gaseous LaCl2(NHtBu) by PBE0-D3(BJ) => dipole moment 4.22 D, HOMO energy -7.02 eV, theoretical HOMO-LUMO gap 5.09 eV, zero-point energy 363.3 kJ/mol, standard entropy at 298 K 478 J/(mol K), harmonic wavenumber of the strongest infrared band 1248 cm-1
gaseous IrOF2, name: difluorooxoiridium by ωB97M-V without VV10//ωB97X-D3(BJ) => dipole moment 0.39 D
isolated system of one neutral copper atom and one neutral indium atom, lowest electronic state found, positive if the In end is positive by scalar-relativistic r2SCAN => dipole moment (0.3 Å apart) 1.13 D, dipole moment (0.35 Å apart) 0.33 D, dipole moment (0.4 Å apart) 1.62 D, dipole moment (0.45 Å apart) 0.46 D, dipole moment (0.5 Å apart) -1.16 D, dipole moment (0.6 Å apart) -1.41 D
gaseous Ba(triaz)2, triaz: 1,3-diisopropyltriazenido by PBE0-D3(BJ) => dipole moment 4.52 D, HOMO energy -5.59 eV, theoretical HOMO-LUMO gap 4.59 eV, zero-point energy 1064.7 kJ/mol, standard entropy at 298 K 710 J/(mol K), harmonic wavenumber of the strongest infrared band 1338 cm-1
gaseous GeI3 by PBE0-D3(BJ) => dipole moment 0.52 D, HOMO energy -6.84 eV, theoretical HOMO-LUMO gap 2.23 eV, zero-point energy 5.3 kJ/mol, standard entropy at 298 K 388 J/(mol K), harmonic wavenumber of the strongest infrared band 251 cm-1
gaseous MoH(OB(OSiH3)2)(MeCp)(CO)(NO) by ωB97X-D3(BJ) => dipole moment 4.14 D
gaseous Pd(OAc), name: (acetato)palladium by ωB97M-V without VV10//ωB97X-D3(BJ) => dipole moment 1.91 D
isolated system of one neutral magnesium atom and one neutral titanium atom, lowest electronic state found, positive if the Ti end is positive by scalar-relativistic r2SCAN => dipole moment (0.45 Å apart) 2.58 D, dipole moment (0.5 Å apart) 2.82 D, dipole moment (0.6 Å apart) 3.19 D, dipole moment (0.7 Å apart) 3.04 D, dipole moment (0.8 Å apart) 2.49 D, dipole moment (0.9 Å apart) 0.00 D
isolated system of one neutral oxygen atom and one neutral fluorine atom, lowest electronic state found, positive if the F end is positive by scalar-relativistic r2SCAN => dipole moment (0.07 Å apart) -0.14 D, dipole moment (0.1 Å apart) -0.24 D, dipole moment (0.125 Å apart) -0.31 D, dipole moment (0.15 Å apart) -0.38 D, dipole moment (0.2 Å apart) -0.49 D, dipole moment (0.25 Å apart) -0.42 D
gaseous NbF4I by ωB97X-D3(BJ) => dipole moment 1.80 D
isolated system of one neutral magnesium atom and one neutral bromine atom, lowest electronic state found, positive if the Br end is positive by scalar-relativistic r2SCAN => dipole moment (0.5 Å apart) 2.90 D, dipole moment (0.7 Å apart) 2.01 D, dipole moment (0.8 Å apart) 2.05 D, dipole moment (0.9 Å apart) 1.88 D, dipole moment (1 Å apart) 1.66 D, dipole moment (1.1 Å apart) 1.30 D
gaseous Zn(acnac)2, acnac: 4-methylamino-3-penten-2-onato by PBE0-D3(BJ) => dipole moment 3.05 D, HOMO energy -5.79 eV, theoretical HOMO-LUMO gap 5.03 eV, zero-point energy 805.1 kJ/mol, standard entropy at 298 K 620 J/(mol K), harmonic wavenumber of the strongest infrared band 1573 cm-1
isolated system of one neutral krypton atom and one neutral tungsten atom, lowest electronic state found, positive if the W end is positive by scalar-relativistic r2SCAN => dipole moment (1.4 Å apart) -0.26 D, dipole moment (1.5 Å apart) -0.40 D, dipole moment (1.6 Å apart) -0.62 D, dipole moment (1.8 Å apart) -1.22 D, dipole moment (2 Å apart) -1.94 D, dipole moment (2.2 Å apart) -3.72 D
isolated system of one neutral silver atom and one neutral barium atom, lowest electronic state found, positive if the Ba end is positive by scalar-relativistic r2SCAN => dipole moment (2.4 Å apart) 2.60 D, dipole moment (2.6 Å apart) 2.97 D
gaseous In(iPr-guan)2(NMe2), from the crystal with space group P21/c, 4 formula units per primitive cell, hypothetical packing copied from the Ga analogue by rev-vdW-DF2 => dipole moment 3.56 D, mean In-N bond length 2.230 Å
gaseous Y(NiPr2)3 by PBE0-D3(BJ) => dipole moment 2.58 D, HOMO energy -5.04 eV, theoretical HOMO-LUMO gap 4.60 eV, zero-point energy 1523.3 kJ/mol, standard entropy at 298 K 795 J/(mol K), harmonic wavenumber of the strongest infrared band 3119 cm-1